Simulation summary

Q: What does PBEsol give for monoclinic Ba2Zr3O8 (C2/m)?
A: The cell volume per atom is 16.3 A^3/atom.

Q: What does PBEsol give for AgGaAl5 (P4/mmm)?
A: The density of electronic states g(E) within roughly 0.4 eV on either side of the Fermi level is 0.393 states/eV per atom.

Task: estimate the r2SCAN result for rhombohedral HgZn3S3Se(11-20) (R3m) (7.8 Å thick film).
Answer: ionization potential 6.12 eV

Q: What does PBEsol give for monoclinic IrCo7Ni2 (C2/m) (remark: without LO-TO splitting)?
A: The highest optical phonon frequency at Γ is 289 1/cm.

Q: What does r2SCAN give for sulfur substituting for iodine (S_I) in a sheet of strontium hydride iodide (1 of 8 replaced)?
A: The cell spin magnetic moment is 1 Bohr magnetons.

Q: What does PET-OMat-S (machine-learned potential) give for a neutral Y vacancy in Y2Hf2N3 (C2/m) (35-atom cell, from the pure elements)?
A: The E_f is 3.60 eV.

Q: What does r2SCAN+SOC give for boron substituting for selenium (B_Se) (3-fold site) in rhombohedral LaRh6Se8 (R-3) (1 of 16 replaced)?
A: The density of electronic states g(E) within roughly 0.4 eV on either side of the Fermi level is 0.443 states/eV per atom.

Q: What does r2SCAN give for ruthenium substituting for rhodium (Ru_Rh) in trigonal MnRhP (P31m) (1 of 9 replaced)?
A: The substitution energy is 0.26 eV.

Q: What does PET-OMat-S (machine-learned potential) give for the (100) surface of Y4AsTe3 (I4/mmm) (12.0 Å film)?
A: The E_surf is 0.30 J m-2.

Q: What does EAM (force field) give for tetragonal NiFe(100) (P4/nmm) (3.7 Å thick film)?
A: The E_surf is 2.01 J m-2.

Q: What does r2SCAN+SOC give for titanium substituting for zirconium (Ti_Zr) (13-fold site) in trigonal Zr6RuBi2 (P31m) (1 of 18 replaced) (remark: doubtful: it includes the strain energy of another functional's geometry)?
A: The substitution energy is 0.65 eV.

Q: What does LDA give for chlorine substituting for sulfur (Cl_S) (site 2 of 4) in tetragonal Hg3Zn4S7 (I-4m2) (1 of 14 replaced)?
A: The calculated largest Eg near the Fermi energy is 0.308 eV and the calculated HOMO-LUMO gap is 0.000 eV.